Simulation summary

When Ta5TiC6 (Cmmm, No. 65) is calculated with DFT (PBEsol), the mean atomic volume is 11 A^3/atom.